## orthorhombic N$_2$Pr$_4$Te$_3$(011) surface in Pnma, top layer Te, then Pr, from the bulk band edges
HSE06 results
remark: 4f levels left out
electron affinity: 3.38 eV

## pseudowollastonite-type strontium metagermanate(110) surface in C2/c, top layer half a layer of SrO$_2$, then O, from the bulk band edges
HSE06 results
electron affinity: 1.72 eV

## orthorhombic BiLa$_3$Se$_6$(110) surface in Cmc2$_1$, top layer Se, then La, from the bulk band edges
HSE06 results
electron affinity: 3.65 eV

## orthorhombic manganese(II) metasilicate (MnSiO$_3$) in Pbcn, (110) slab, top layer O, then Mn, from the bulk band edges
HSE06 results
electron affinity: 2.73 eV

## tetragonal AsOYZn(001) surface in P4/nmm, top layer half a layer of Zn, then As, from the bulk band edges
HSE06 results
electron affinity: 3.09 eV

## orthorhombic AgCaF$_3$(001) surface in Pnma, top layer 2 F, then F, from the bulk band edges
HSE06 results
electron affinity: 3.03 eV

## monoclinic K$_2$Ni(SO$_4$)$_2$·6H$_2$O(010) surface in P2$_1$/c, top layer O, then H, from the bulk band edges
HSE06 results
electron affinity: 1.23 eV

## cubic DyPtSb(311) surface in F-43m, top layer half a layer of Dy, then Pt, from the bulk band edges
r2SCAN results
remark: 4f levels left out
electron affinity: 3.13 eV

## monoclinic Ba$_3$O$_9$Ti$_4$(100) surface in C2, top layer Ba, then Ti, from the bulk band edges
r2SCAN+U results
electron affinity: 1.44 eV

## Tm2MgSe4 in Fd-3m, (100) surface, ending in half a plane of Mg over Tm2Se4, from the bulk band edges
r2SCAN+rVV10 results
remark: 4f levels left out
electron affinity: 3.86 eV

## orthorhombic Pt$_2$ScSn$_2$V(010) surface in Pmn2$_1$, top layer ScSn, then Pt, from the bulk band edges
r2SCAN results
electron affinity: 3.86 eV

## orthorhombic C$_3$H$_3$F$_3$NNaO$_3$S(100) surface in Pnma, top layer HF, then 2 F, from the bulk band edges
r2SCAN+rVV10 results
electron affinity: 0.29 eV

## tetragonal barium copper sulfide fluoride (BaCuSF) in P4/nmm, (100) slab, top layer BaCuSF, then BaCuSF, from the bulk band edges
HSE06 results
electron affinity: 0.92 eV

## monazite-type yttrium(III) phosphate(010) surface, top layer half a layer of O, then O, from the bulk band edges
HSE06 results
electron affinity: 0.98 eV

## tetragonal Cd$_2$STe(102) surface in I-42d, top layer Cd, then Cd$_2$Te$_2$S$_2$, from the bulk band edges
HSE06 results
electron affinity: 4.39 eV

## triclinic Fe$_2$GeO$_5$(011) surface in P-1, top layer O, then O and Fe, from the bulk band edges
r2SCAN+U results
electron affinity: 5.49 eV